Calculated properties

Crystal	Space group	System	Functional	Remark	Theoretical energy band gap [eV]
Bi3As5Te6	Pm	-1% biaxial strain in the (001) plane	HSE12	-	0.0
tetragonal CuFeAg₂P₂O₈	P4̄, no. 81	-	DFT-HSE06	doubtful: it relaxed to a cell whose proportions differ from the given one's by over 8%	1.5
Ga3B3As4Sb2	P3m1	on the lattice of Al3B3As4Sb2	DFT-HSE06	doubtful	0.4
trigonal In₂ZnGeO₆	P3̄m1, no. 164	-	BEEF-vdW	-	0.0